DFT results

Task: estimate the Eliashberg theory (on r2SCAN's linear response, with PBEsol's spin-orbit correction) result for monoclinic Ir3PtGe4 in No. 6 (spin-orbit: if heavy).
Answer: coherence length without defects in r2SCAN, with any correction for spin-orbit coupling 1527 nm and product of λ and the phonons' mean square energy in r2SCAN, with any correction for spin-orbit coupling 98 meV²

Task: estimate the Eliashberg theory (on r2SCAN's linear response, with PBEsol's spin-orbit correction) result for trigonal Pt3Te4 in No. 164 (spin-orbit: if heavy).
Answer: coherence length without defects in r2SCAN, with any correction for spin-orbit coupling 153 nm, spread of the superconducting gap over the Fermi surface in r2SCAN, with any correction for spin-orbit coupling 43 % and product of λ and the phonons' mean square energy in r2SCAN, with any correction for spin-orbit coupling 78 meV²

Q: What does Eliashberg theory (on r2SCAN's linear response, with PBEsol's spin-orbit correction) give for rhombohedral HfZrN2 in No. 166 (spin-orbit: if heavy)?
A: The coherence length without defects in r2SCAN, with any correction for spin-orbit coupling is 51 nm, the spread of the superconducting gap over the Fermi surface in r2SCAN, with any correction for spin-orbit coupling is 47 % and the product of λ and the phonons' mean square energy in r2SCAN, with any correction for spin-orbit coupling is 1161 meV².

Q: What does Eliashberg theory (on r2SCAN's linear response, with PBEsol's spin-orbit correction) give for tetragonal BaPtSi2P in No. 107 (spin-orbit: if heavy)?
A: The coherence length without defects in r2SCAN, with any correction for spin-orbit coupling is 622 nm and the product of λ and the phonons' mean square energy in r2SCAN, with any correction for spin-orbit coupling is 281 meV².